As measured, bulk BaTiO3 (tetragonal, P4mm) has a smallest direct gap of 3.05 eV (single crystal, 298 K, from k^2 extrapolation, optical absorption edge). a BaTiO₃(110) slab (C2/c) (15.1 Å thick) was studied in HISS+SOC, where its calculated min. direct gap equals 5.966 eV.